{"compound": "Sc4GaC2Bi", "space_group": "P-6m2", "method": "HSE06", "computed bandgap [eV]": 0.0}
{"compound": "ordered In0.75Al0.25Sb0.75As0.25", "space_group": "Amm2", "method": "PET-OMAD-S+D3(BJ) (machine-learned potential)", "V/N [Å3/atom]": 30}
{"compound": "Hf3BSe3(0 1 0) surface", "space_group": "P21/m", "system": "3.6 Å film", "method": "r2SCAN", "surface energy per unit area [J/m2]": 1.3}
{"compound": "Y4Pd3Cu", "space_group": "Pmm2", "system": "neutral Pd interstitial, 32-atom cell, from the pure elements", "method": "OFR2", "remark": "doubtful: it includes the strain energy of another functional's geometry", "formation energy [eV]": -0.3}